First-principles data

| crystal | space group | theory | remark | enthalpy of formation [eV per atom] |
|---|---|---|---|---|
| Mg₃WCu₁₂ | P4/mmm | DFT-PBEsol | - | 0.11 |
| Mn₄CoAl₅ | P4/mmm | AM05 | doubtful: it includes the strain energy of another functional's geometry | -0.29 |
| Pd₃Ge | P6₃/mmc | DFT-HSE06 | - | -0.48 |
| HfZr₂SiC₄ | P3m1 | PET-OMAD-S (machine-learned potential) | - | -0.12 |